Simulation summary

optB88-vdW//r2SCAN+rVV10 predicts that H2 adsorbed on a full inhibitor layer of pyrrole (bound by pyrrole → C4H4N* + ½ H2; 3.9 per nm²) on clean TiN(100) surface (in-plane cell area 1.78 nm²) (remark: r2SCAN+rVV10 missed its lab check on layers' densities and losses; includes a rearrangement of the surface) has a ΔE_ads for the molecularly adsorbed state (negative = stable) of -0.12 eV.
r2SCAN+rVV10 gives MoCl5 adsorbed on a full inhibitor layer of (dimethylamino)trimethylsilane (bound by SiMe3(NMe2) + H* → SiC3H9* + C2H7N; 2.5 per nm²), less one molecule per cell, on α-cristobalite SiO₂(101) with 4.9 Q³ silanols per nm² (in-plane cell area 1.63 nm²) (remark: not checked against measurements) a ΔE_ads for the molecularly adsorbed state (negative = stable) of -0.77 eV.
optB88-vdW//r2SCAN+rVV10 gives tetraisopropoxohafnium adsorbed on a full inhibitor layer of bis(dimethylamino)dimethylsilane (bound by SiMe2(NMe2)2 + H* → SiC4H12N* + C2H7N; 1.7 per nm²) on a-HfO₂ slab with 6.7 surface OH per nm² (in-plane cell area 1.19 nm²) (remark: not checked against measurements; crowded by its periodic images; one patch of a glass that a learned potential made) a ΔE_ads for the molecularly adsorbed state (negative = stable) of -1.40 eV.
rev-vdW-DF2//r2SCAN+rVV10 gives RuO4 adsorbed on a full inhibitor layer of butyl(dimethylamino)dimethylsilane (bound by SiMe2(nBu)(NMe2) → SiC8H20N* + ½ H2; 1.3 per nm²), less one molecule per cell, on clean Cu(111) (in-plane cell area 1.48 nm²) (remark: not checked against measurements; a better pose may have been missed) a ΔE_ads for the molecularly adsorbed state (negative = stable) of -2.80 eV.
optB88-vdW//r2SCAN+rVV10 predicts that bis(acetylacetonato)dicarbonylruthenium adsorbed on a full inhibitor layer of acetylacetone (enol) (bound by Hacac → C5H7O2* + ½ H2; 2.5 per nm²) on clean Ru(0001) (in-plane cell area 1.57 nm²) (remark: not checked against measurements; the adsorbed precursor has a lower state, perhaps behind a barrier; the inhibitors move aside, over an unknown barrier) has a ΔE_ads for the molecularly adsorbed state (negative = stable) of -0.92 eV.
r2SCAN+rVV10 gives dicarbonyl(methylcyclopentadienyl)(nitrosyl)molybdenum adsorbed on a full inhibitor layer of aniline (bound by aniline → C6H6N* + ½ H2; 2.6 per nm²), less one molecule per cell, on bare Mo(110) (1.54 nm² cell) (remark: not checked against measurements; the adsorbed molecule has taken so much charge that it has all but reacted) a ΔE_ads for the molecularly adsorbed state (negative = stable) of -6.34 eV.
rev-vdW-DF2//r2SCAN+rVV10 predicts that tris(dimethylamino)silane adsorbed on a full inhibitor layer of aniline (bound by aniline → C6H6N* + ½ H2; 2.7 per nm²), less one molecule per cell, on clean W(110) (in-plane cell area 1.48 nm²) (remark: not checked against measurements) has a ΔE_ads for the molecularly adsorbed state (negative = stable) of -0.93 eV.
HSE06-D3(BJ)//r2SCAN+rVV10 gives tricarbonyl(trimethylenemethane)ruthenium adsorbed on a full inhibitor layer of bis(dimethylamino)dimethylsilane (bound by SiMe2(NMe2)2 + H* → SiC4H12N* + C2H7N; 2.0 per nm²) on amorphous MoO₃, OH coverage 4.1 nm⁻² (native MoOx model) (in-plane cell area 1.46 nm²) (remark: not checked against measurements; one patch of a glass that a learned potential made) a ΔE_ads for the molecularly adsorbed state (negative = stable) of -0.54 eV.
HSE06-D3(BJ)//r2SCAN+rVV10 predicts that tricarbonyl(trimethylenemethane)ruthenium adsorbed on a full inhibitor layer of (dimethylamino)trimethylsilane (bound by SiMe3(NMe2) + H* → SiC3H9* + C2H7N; 2.8 per nm²), less one molecule per cell, on Co native oxide surface model: wurtzite CoO(0001), 5.7 OH/nm², all bridging (in-plane cell area 1.40 nm²) (remark: not checked against measurements) has a ΔE_ads for the molecularly adsorbed state (negative = stable) of -0.85 eV.
optB88-vdW//r2SCAN+rVV10 gives bis(ethylcyclopentadienyl)ruthenium adsorbed on a full inhibitor layer of trimethoxy(propyl)silane (bound by Si(nPr)(OMe)3 → SiC6H15O3* + ½ H2; 1.4 per nm²) on bare Co(0001) (1.47 nm² cell) (remark: not checked against measurements; the inhibitors move aside, over an unknown barrier) a ΔE_ads for the molecularly adsorbed state (negative = stable) of -1.15 eV.